DFT results

S_Al substitutional defect at the Σ7 (321)[1̄11] symmetric tilt GB in NiAl (CsCl type), Γ = 1/0.92 atoms/nm² by RPBE (remark: not checked against measurements) => solute segregation energy to the energetically preferred site from a substitutional site in bulk NiAl (negative if bound) -0.96 eV